First-principles data

| Compound | Symmetry | System | Theory | Result |
|---|---|---|---|---|
| tetragonal tungsten germanide (WGe₂) | No. 139 | -0.5% biaxial strain in the (100) plane | PBE | lowest q = 0 optical phonon frequency ν_opt (minus sign if imaginary) 164.0 cm⁻¹ |
| monoclinic Al1 Bi3 Ga3 P1 | No. 8 | - | PET-OMAD-S (machine-learned potential) | lowest q = 0 optical phonon frequency ν_opt (minus sign if imaginary) 24.90 cm⁻¹ |
| SnSi3Ge4 | I-42m | - | r²SCAN | lowest q = 0 optical phonon frequency ν_opt (minus sign if imaginary) 87.41 cm⁻¹ |
| Ga4TeSe2S | R3m | - | PET-MAD-S 1.6+D3(BJ) (machine-learned potential) | lowest q = 0 optical phonon frequency ν_opt (minus sign if imaginary) 20.22 cm⁻¹ |
| tetragonal zinc tin oxide (ZnSn₃O₄) | No. 107 | - | PBE+D3(BJ) | lowest q = 0 optical phonon frequency ν_opt (minus sign if imaginary) 79.09 cm⁻¹; mean electronic dielectric constant ε∞ 7.467; direction-averaged n(0) 2.733 |
| InAlGaSb3 | Cm | - | PET-MAD-S 1.6 (machine-learned potential) | lowest q = 0 optical phonon frequency ν_opt (minus sign if imaginary) 37.70 cm⁻¹ |
| GaAlSb2 | P3m1 | +1.5% uniaxial strain along [1-100] | PET-OMat-S+D3(BJ) (machine-learned potential) | lowest q = 0 optical phonon frequency ν_opt (minus sign if imaginary) 41.58 cm⁻¹ |
| CaCl2-type CaBr₂ | - | -1.2% biaxial strain in the (100) plane | vdW-DF-cx | lowest q = 0 optical phonon frequency ν_opt (minus sign if imaginary) 38.07 cm⁻¹ |
| hexagonal hafnium nitride (HfN) | No. 194 | +3.6% uniaxial strain along [0001] | MACE-MPA-0 (machine-learned potential) | lowest q = 0 optical phonon frequency ν_opt (minus sign if imaginary) 107.5 cm⁻¹ |
| monoclinic tantalum iridium oxide (TaIrO₄) | No. 14 | - | MACE-MPA-0 (machine-learned potential) | lowest q = 0 optical phonon frequency ν_opt (minus sign if imaginary) -77.21 cm⁻¹ |
| orthorhombic C3 Pb1 Si2 | No. 44 | +2.4% uniaxial strain along [010] | PBEsol | lowest q = 0 optical phonon frequency ν_opt (minus sign if imaginary) 159.4 cm⁻¹ |
| ZrGeO4 | I-4m2 | - | PBE | lowest q = 0 optical phonon frequency ν_opt (minus sign if imaginary) 145.8 cm⁻¹; mean electronic dielectric constant ε∞ 4.452; direction-averaged n(0) 2.110; signed birefringence (nε − nω) 0.021 |